RbZrRh5As2 (P4/mmm), (001) surface by GGA-PBE -> surface energy 0.3 J/m²
Ti3Ge (P-62m), interstitial He by r²SCAN -> binding energy of one added He atom -2.01 eV, volume that one added He atom takes up 4.7 Å³, change of the cell's net moment with one He atom added 0.00 μB